First-principles data

At the HSE level, SnIn₄TeS₄ (#160) shows a calculated direct gap Eg^dir of 0.58 eV.

According to HSE, CrMoCl6 (P-31m) has a calculated direct gap Eg^dir of 3.65 eV and a mass density of 2.36 g/cm3.

At the r²SCAN+rVV10 level, Ni(UO₂)₂(PO₄)₂·12H₂O (#2) shows a calculated direct gap Eg^dir of 1.47 eV.

According to GGA-PBEsol, Cu2As2O7 (C2/m) has a calculated direct gap Eg^dir of 0.72 eV.

According to HSE, CsAuC₂N₂ (#166) has a calculated direct gap Eg^dir of 5.06 eV.

At the HSE level, LuTeF (#194) shows a calculated direct gap Eg^dir of 1.69 eV.

At the HSE level, Sb₂O₂S (#139) shows a calculated direct gap Eg^dir of 1.83 eV.

According to HSE, half-Heusler CaLiAs has a calculated direct gap Eg^dir of 2.84 eV.

According to HSE, Hg₄Au₃Ag₅P₈ (#10) has a calculated direct gap Eg^dir of 0.58 eV.

According to GGA-PBE, WTl₂O₄ (#122) has a calculated direct gap Eg^dir of 3.64 eV.

At the r²SCAN+rVV10 level, TlV2Cl5 (P21/m) shows a calculated direct gap Eg^dir of 2.04 eV.

According to HSE, SnScLiO₄ (#74) has a calculated direct gap Eg^dir of 4.70 eV.

At the r²SCAN level, Fe₃Ba₄O₉ (#8) shows a calculated direct gap Eg^dir of 1.40 eV.

According to GGA-PBE, RbVF6 (R-3m) has a calculated direct gap Eg^dir of 3.12 eV.

According to r²SCANh, ZnNaN (#31) has a calculated direct gap Eg^dir of 0.25 eV and a mass density of 4.05 g/cm3.

According to HSE, ZnNaSb (#187) has a calculated direct gap Eg^dir of 1.24 eV, a mass density of 4.16 g/cm3 and an energy relative to competing phases of 53 meV atom⁻¹.

At the HSE level, AlGaCs₂H₄ (#11) shows a calculated direct gap Eg^dir of 1.40 eV.

According to HSE, Tl2AgBiF6 (P21/c) has a calculated direct gap Eg^dir of 4.13 eV.

At the HSE level, BeCaF₄ (#88) shows a calculated direct gap Eg^dir of 10.49 eV.

At the HSE level, GaSiBr3 (P21/m) shows a calculated direct gap Eg^dir of 1.55 eV.

According to HSE, PdO2 (P42/mnm) has a calculated direct gap Eg^dir of 0.57 eV, a mass density of 7.39 g/cm3 and an energy relative to competing phases of 173 meV atom⁻¹. As measured, PdO2 (P42/mnm) has a density of 7.44 g/cm³ (rutile, powder, pycnometric).

According to HSE, As2O3 (Fdd2) has a calculated direct gap Eg^dir of 4.80 eV. In experiments on As2O3 (monoclinic, P21/c), the band gap is 4.0 eV.

At the r²SCAN level, La2AsO2 (Fddd) shows a calculated direct gap Eg^dir of 0.60 eV.

At the r²SCAN+D4 level, NbTi₂Br₆ (#2) (spin-restricted) shows a calculated direct gap Eg^dir of 0.54 eV.